Simulation summary

[RPBE on r2SCAN geometries] halfway point of the 1/2[11̄1](110) slip path in a random bcc W₀.₇₅Ta₀.₂₅ alloy, without segregation (remark: not checked against measurements): generalized stacking fault energy = 1651 mJ/m²
[RPBE + transition-state theory with a kT/h prefactor] Si dangling-bond defect of the N_2O≡Si type near the interface of Si₄O₅N₂ on Si(001), 4.1 Å into the amorphous Si4O5N2 from interface 1, total charge 0, reaction: Si-F + H2O → Si-OH + HF (remark: one path at one site in one model; an end point may not be fully relaxed; the path dips below its end; the products have a lower arrangement; not checked against measurements): log10 of the zero-point-corrected reverse rate per second (at 125 °C) = 2.4, log10 of the zero-point-corrected reverse rate per second (at 400 °C) = 6.9